Computed values

Formula	Case	Theory	Remark	Result
B3 (zinc blende) Al$_{0.75}$Sc$_{0.25}$N with 2.08% of the anion sites substituted by P	zero stress, one Al$_{36}$Sc$_{12}$PN$_{47}$ special quasirandom structure (SQS)	HSE06 on r2SCAN+rVV10 geometries	this method missed its lab check	calculated bandgap (counting any defect levels) 3.4 eV
sphalerite-type Al$_{0.75}$Sc$_{0.25}$N with Mg and Si occupying 2.08% and 2.08% of the cation sublattice, respectively	zero stress, one Al$_{34}$Sc$_{12}$SiMgN$_{48}$ special quasirandom structure (SQS)	r2SCAN	the same calculation in HSE06 missed its lab check	calculated bandgap (counting any defect levels) 3.1 eV
Hf$_{0.5}$Zr$_{0.5}$O$_{2}$ in the polar orthorhombic Pca2_1 structure with S substituted on 1.56% of the anion sites	stress-free cell, one SQS of composition Hf$_{16}$Zr$_{16}$O$_{63}$S, uniform +P to -P reversal, polar ↔ spacer layers	HSE06 on r2SCAN+rVV10 geometries	another path to the same state is lower	calculated bandgap (at the transition state) 5.2 eV
antipolar Pbca-HfO$_{2}$ with 12.5% of the host cations replaced by lanthanum and 3.12% of the oxygen sites left vacant to compensate	in-plane cell vectors of the polar phase's (111) plane scaled by 0% biaxial strain, own orientation of lowest energy, one special quasi-random Hf$_{28}$La$_{4}$O$_{62}$ cell	LDA	not checked against measurements	calculated bandgap (counting any defect levels) 3.9 eV
polar o-HfO$_{2}$ co-doped with cation-site La (3.12%) and anion-site H (1.56%)	zero stress, one Hf$_{31}$LaO$_{63}$H special quasirandom structure (SQS)	HSE06	not checked against measurements	calculated bandgap (counting any defect levels) 5.9 eV
wurtzite AlN containing 8.33 at.% antimony relative to total cations	zero pressure, single Al$_{44}$Sb$_{4}$N$_{48}$ SQS realization, lowest switching path found with all atoms free to move independently, 48 f.u.	HSE06 on r2SCAN+rVV10 geometries	the saddle is unconfirmed	calculated bandgap (at the transition state) 1.5 eV
(Ga, Lu)-codoped AlN in the rocksalt structure (8.33% and 8.33% of cation sites, respectively)	zero stress, one Al$_{40}$Ga$_{4}$Lu$_{4}$N$_{48}$ special quasirandom structure (SQS)	LDA	the same calculation in HSE06 missed its lab check	calculated bandgap (counting any defect levels) 3.0 eV
rock-salt MgO:Al,Li with 2 Al_Mg and 2 Li_Mg in 16 formula units	space group P4/mmm, lowest-energy configuration sampled, fully relaxed at zero pressure	PBEsol	not checked against measurements	calculated bandgap 5.0 eV
KNbO$_{3}$ perovskite	(111) epilayer, biaxial strain 0%, SG Cm	G0W0@PBEsol on r2SCAN+rVV10 geometries	not checked against measurements; functionals give different space groups	calculated bandgap 3.8 eV
polar orthorhombic (Pca21) ZrO2 with uncompensated vacancies on 1.56% of the O sites	clamped to the polar phase's (001) plane at +2% biaxial strain, in its own lowest orientation, Zr32O63 cell	r2SCAN+rVV10	not checked against measurements	calculated bandgap (counting any defect levels) 1.6 eV
antipolar orthorhombic (Pbca) Hf0.5Zr0.5O2 with Sr on 6.25% of the cation sites and W on 6.25% of the cation sites	stress-free, one quasi-random Hf14Zr14Sr2W2O64 cell	HSE06 on r2SCAN+rVV10 geometries	not checked against measurements	calculated bandgap (counting any defect levels) 3.8 eV
perovskite cell of 8 BaTiO$_{3}$ units with co-substitution of 1 Ba by Na and 1 Ti by Ta	SG Cm, 1 SQS cell, unstressed	HSE06 on r2SCAN+rVV10 geometries	not checked against measurements	calculated bandgap 3.7 eV